{"compound": "Mg2Si", "space_group": "Pnma", "system": "(001) surface, 4.0 Å film", "method": "DFT (LDA)", "density of states within about 0.2 eV of the Fermi level [states/eV per atom]": 0.176}
{"compound": "VMo4", "space_group": "C2/m", "system": "(100) surface, 12.6 Å film", "method": "DFT (LDA)", "density of states within about 0.2 eV of the Fermi level [states/eV per atom]": 0.738}
{"compound": "Ca4Au2Ge", "space_group": "R-3m, No. 166", "system": "(10-11) face, 12.9 Å thick layer", "method": "DFT-PBEsol", "density of states within about 0.2 eV of the Fermi level [states/eV per atom]": 0.424}
{"compound": "CaScPt2Ga2", "space_group": "P-3m1, No. 164", "method": "DFT-PBEsol", "density of states within about 0.2 eV of the Fermi level [states/eV per atom]": 0.567, "shear modulus (Hill average) [GPa]": 33.36, "Young's modulus (Hill average) [GPa]": 88.47, "elastic constant C11 [GPa]": 190.3, "elastic constant C12 [GPa]": 109.3, "elastic constant C13 [GPa]": 52.69}
{"compound": "MgRuO4", "space_group": "P21/c", "system": "(001) surface, 10.0 Å film", "method": "DFT (LDA)", "density of states within about 0.2 eV of the Fermi level [states/eV per atom]": 0.807}
{"compound": "NdRhSi3", "space_group": "I4mm", "method": "PBEsol+U", "density of states within about 0.2 eV of the Fermi level [states/eV per atom]": 0.324, "spin polarisation near the Fermi level [%]": 2.47, "largest spin moment on one atom [μB]": 2.872}
{"compound": "CoCu", "space_group": "R-3m, No. 166", "system": "(11-20) face, 6.2 Å thick layer", "method": "hybrid DFT (HSE06)", "density of states within about 0.2 eV of the Fermi level [states/eV per atom]": 0.196, "spin polarisation near the Fermi level [%]": 6.14, "largest spin moment on one atom [μB]": 2.136}
{"compound": "SrAu2Al2", "space_group": "P4/nmm, No. 129", "system": "(100) face, 4.4 Å thick layer", "method": "WC", "remark": "doubtful", "density of states within about 0.2 eV of the Fermi level [states/eV per atom]": 0.523}